Computed values

Crystal	Space group	Case	Theory	Remark	Result
α-Al2O3	R-3c	interstitial W, net spin 0 μB at charge +4 and 1 μB at charge +3	r2SCAN meta-GGA	the same atoms are lower as another defect; one charge is never the lowest (negative U); the spin is unsure; it has rearranged away from the named sites; this method missed its lab check	(+3/+4) thermodynamic transition level above the valence band edge 2.45 eV; (+3/+4) thermodynamic transition level below the conduction band edge 4.70 eV
Ru(CO)$_5$ on the (0001) surface of ruthenium precovered with 7.5 CO species per nm²	-	A = 1.59 nm²	RPBE//rev-vdW-DF2	the same calculation in rev-vdW-DF2 missed its lab check on clean surfaces; a ligand is bound by another atom than usual; an adsorbed state may be short-lived	adsorption energy (negative values indicate binding) 0.02 eV
vacuum-separated Hf$_{0.5}$Zr$_{0.5}$O$_2$ (100) slab containing 8 cation planes and constructed from the tetragonal structure (space group P42/nmc)	-	indices defined for lattice constants 3.6, 3.6, 5.2 Å, hafnium and zirconium occupying alternate planes, nothing adsorbed	HSE06 on r²SCAN+rVV10 geometries	not checked against measurements; it may have no barrier to the lower form; only metastable	surface energy (mean of both faces) 1.54 J/m^2; energy with respect to the bulk monoclinic (P21/c) phase 570.9 meV per cation
gaseous P(NH2)	-	name: amidophosphorus	binary-encounter-Bethe (BEB) theory on G0W0 levels//ωB97X-D3(BJ)	not checked against measurements; a ground state's spin is unsure	σ$_{ion}$ (total, electron impact, 50 eV) 6.69 Å²; σ$_{ion}$ (total, electron impact, 70 eV) 6.80 Å²; σ$_{ion}$ (total, electron impact, 100 eV) 6.41 Å²; σ$_{ion}$ (total, electron impact, 200 eV) 4.87 Å²; σ$_{ion}$ (total, electron impact, 500 eV) 2.76 Å²; σ$_{ion}$ (total, electron impact, 1000 eV) 1.65 Å²
substitutional Ti at the Si site near the interface between SiO$_2$ and the polar faces of 4H-SiC	-	C-coordinated site (CN = 4) in 4H-SiC, d = 1.3 Å from interface 2, (000-1) C face in contact with SiO$_2$	HSE06 hybrid DFT	one site in one model; shallow levels aren't counted; includes a wider rearrangement of the stack; its depth differs with its charge	most stable defect charge state at the valence-band edge of 4H-SiC 1 e; most stable charge state when E$_F$ lies at the CBM of 4H-SiC -2 e
interfacial diffusion of Si along the Ti-terminated Rh(111)–TiN(111) coincidence boundary	-	16:13 surface unit cells, twist angle 13.9°, in-plane strain in TiN of -0.4% and -0.4%	r2SCAN meta-GGA	this method missed its lab check; an idealized interface	substitutional silicon energy relative to the most stable silicon state there 0.00 eV; energy of the Si–vacancy pair on the Rh lattice sites above the Si ground-state configuration there 1.27 eV
α-cristobalite SiO$_2$(101) with a single-silanol density of 4.9 nm⁻²	-	band of the Hf-N stretch of N bonded to two C and Hf (mixed with the N-C stretch of CH2 bonded to C and N; the 2nd highest in wavenumber of 3 such; one mode per cell) at the reacting site after the step O-H* + Hf(NEtMe)4 → O-Hf(NEtMe)3* + HNEtMe, simulation cell of 1.6 nm²	rev-vdW-DF2	the product may have lower forms	mean length of the bonds involved in the stretch 2.043 Å
wurtzite aluminum nitride	-	Hf$_{\mathrm{Al}}$–Hf$_{\mathrm{Al}}$, charge -1, spin 1/2, about Cs symmetry, nucleus: Al with 4 N at 1.77 to 1.90 Å, 3.32 Å from the atom with the most spin	DD-PBE0 on HSE06 geometries	-	²⁷Al C$_Q$ -5.10 MHz; integrated spin magnetization in the atom's Voronoi volume 0.010 electrons